First-principles data

* surface step Ir(CH2CHCH2)2* + H* → Ir(CH2CHCH2)* + CH3CHCH2* on the (100) face of iridium: RPBE//rev-vdW-DF2 (remark: only an estimate, as no saddle converged) activation energy relative to the separately adsorbed reactants 1.37 eV
* diamond cubic silicon, Zn-Zn pair (Zn_{Si}–Zn_{Si}), net spin moment: 1 μB for charge -1, 0 μB for charge -2: DD-r2SCAN (remark: such values missed their lab check) E(q = -1, Req of q = -2) − E(q = -1, Req of q = -1) 0.04 eV, Huang–Rhys factor in charge state -1, starting from the geometry of charge state -2 1.8, ħΩ (charge -1, -1/-2 configuration coordinate) 21 meV, E(q = -2, Req of q = -1) − E(q = -2, Req of q = -2) 0.05 eV, Huang–Rhys factor in charge state -2, starting from the geometry of charge state -1 2.2, ħΩ (charge -2, -1/-2 configuration coordinate) 23 meV
* β-gallium(III) oxide, C-Ti pair (C_{O}–Ti_{Ga}), charge -1, on the O site with 4 Ga at 1.87 to 2.07 Å and the Ga site with 6 O at 1.94 to 2.07 Å, atom: Ti with 5 O at 1.91 to 2.22 Å and 1 C at 1.93 Å, part of the defect: r2SCAN ΔSCF (remark: such values missed their lab check, which had only other elements; less sure, as charge may have moved towards the hole) Ti 2p core-level shift with respect to Ti_Ga in the +1 charge state -2.52 eV, final-state contribution to the Ti 2p core-level shift relative to Ti on the Ga site in charge state +1 -0.19 eV
* zincblende gallium(III) phosphide in F-43m, Si-Si pair (Si_{Ga}–Si_{Ga}), charge +1, spin 1/2, about C2v symmetry, nucleus: Ga with 4 P at 2.35 to 2.39 Å, 3.78 Å from the atom with the most spin, mean of 4 alike: DD-PBE0 on HSE06 geometries spin density integrated over the atom's Voronoi cell 0.003 electrons
* Hf0.5Zr0.5O2 (polar orthorhombic Pca2₁) doped with Tb on 6.25% of the cation sublattice and charge-balanced by vacancies on 1.56% of O sites, unstressed, disorder represented by a single Hf15Zr15Tb2O63 quasirandom cell: LDA (remark: not checked against measurements) polycrystalline bulk modulus in the Hill approximation 223 GPa, shear modulus G (VRH) 105 GPa
* C in Fd-3m, Ni on C's site, charge +1, spin 1/2, about C2v symmetry, nucleus: C with 4 C at 1.51 to 1.55 Å, 2.62 Å from the atom with the most spin, mean of 4 alike: PBEsol on HSE06 geometries ¹³C isotropic hyperfine parameter a_iso 5.11 MHz, anisotropic ¹³C HFC A_aniso (A∥ = A_iso + 2A_aniso) 1.40 MHz, spin density integrated over the atom's Voronoi cell 0.010 electrons
* cubic Al2Sc in Fd-3m, freestanding 1.83 nm thick membrane with (100) surface orientation, made, N = 19 layers, Al-terminated both sides, T = 300 K, current along the poorer-conducting in-plane <110> axis, resolved by projection on atomic spheres: r2SCAN G_layer/G_total (ballistic, layer 19 from the top, Al) 2.1 %
* reaction SiI2N(C(CH3)(NCH3))(CH3)* ⟶ SiIN(C(CH3)(NCH3))(CH3)* + I* on a NiSi(010) slab terminated by Ni and Si (cell axes ordered b < a < c): optB88-vdW//rev-vdW-DF2 (remark: the same calculation in rev-vdW-DF2 missed its lab check) activation energy (Ea) relative to the adsorbed reactant state 0.02 eV
* Ge in Fd-3m, interstitial Pd at the 90° Shockley partial, Burgers vector 1/6⟨112⟩, line along ⟨110⟩, glide plane (111), core structure: glide set, with the double-period reconstruction, one defect per 16.1 Å of line: r2SCAN nearest-neighbor distance of Pd at the dislocation core, charge state 0 2.47 Å, Loewdin partial charge of the palladium atom at the dislocation core, for overall defect charge 0 0.33 e, distance of the lowest-energy site from the dislocation core centre, charge state 0 1.7 Å, excess Voronoi cell volume in the defect-free core at its preferred segregation site (charge state 0) 2.1 %
* 4H-SiC (P63mc) with Cd on 1.56% of the C sites (7.6×10²⁰ cm⁻³), periodic array of neutral dopants, site beside 4 Si (hexagonal), at the undoped r2SCAN lattice, a competing form, moved to the site beside 4 Si (quasi-cubic), site symmetry 3m: r2SCAN (remark: not checked against measurements) energy relative to the preferred configuration with 3m site symmetry 0.32 eV, mean bond distance between the cadmium atom and its first neighbours 2.268 Å, shortest Cd nearest-neighbor distance 2.260 Å, largest distance from Cd to a nearest neighbor 2.271 Å, Cd off-center displacement 0.03 Å
* tetragonal PTO in P4mm, P at the O position (P_{O}), Wyckoff 2c, CN = 2 (Ti), d_avg = 1.97 Å, μi = μi(elemental phase): r2SCAN with HSE06 band edges (remark: an unsure finite-size correction; not checked against measurements) lowest-formation-energy charge state at midgap 5 e
* amorphous InGaO_x (In/Ga = 1/5), Ga atom (bonded to 5 O at 1.83 to 2.19 Å), pristine, quenched model 3: LAK on r2SCAN geometries (remark: such values missed their lab check; a learned potential made the glass) C_Q(⁷¹Ga) 18.6 MHz
* the reaction CH2C(C)O* → CH2CC* + O* on Al/Cu-terminated η2-CuAl(001) (axes b < c < a): harmonic transition-state theory on rev-vdW-DF2 (remark: this method missed its lab check on barriers; the surface itself rearranges) log10 of the rate constant of the forward reaction in s⁻¹ at 200 °C 0.7, log10 of the rate constant of the forward reaction in s⁻¹ at 300 °C 2.9, log10 of the rate constant of the forward reaction in s⁻¹ at 400 °C 4.5, log₁₀(k_−1/s⁻¹), reverse step, per site with θ = 1 for each reacting adsorbate, T = 300 °C 1.6
* Si2N2O in Cmc21, C on N's site next to N on O's site, charge -1, spin 1/2, about C1 symmetry, nucleus: O with 2 Si at 1.62 to 1.63 Å, 2.81 Å from the atom with the most spin: DD-PBE0 on HSE06 geometries ¹⁷O isotropic hyperfine coupling constant -7.13 MHz, anisotropic part b of the ¹⁷O hyperfine interaction (A∥ = a_iso + 2b) -3.27 MHz, ¹⁷O quadrupole coupling constant -5.11 MHz, spin density integrated over the atom's Voronoi cell 0.020 electrons
* AlI3 on Al/Cu-terminated θ-CuAl2(101): optB88-vdW//rev-vdW-DF2 (remark: the same calculation in rev-vdW-DF2 missed its lab check) energy of adsorption (negative = exothermic) -1.97 eV, ΔEf (vs. Al(s), HI(g), H2(g)) -4.93 eV
* the aqueous cleavage of the Ta-O bond of TaO(OH)2-OTaO(OH)2 (a cluster model of Ta2O5) by H3PO4, 4 further explicit waters, etchant at 1 mol/L, a path on which the metal first binds the new group: LC-ωPBE-D3(BJ)/SMD//B3LYP-D4 (remark: this method missed its lab check; includes the metal's uptake of water; the metal may hold too few waters; forms with a further bridge, which can be much lower, were left out) G(INT3) − G(separated reactants) at 25 °C with the bond intact and a new non-water group bound to the metal -112.7 kJ mol⁻¹, Gibbs free energy of the fourth transition state (Ta-O bond cleavage) relative to the separated reactants at 25 °C -69.2 kJ mol⁻¹, G_rel of the product complex (25 °C, reference: infinitely separated reactants) -100.2 kJ mol⁻¹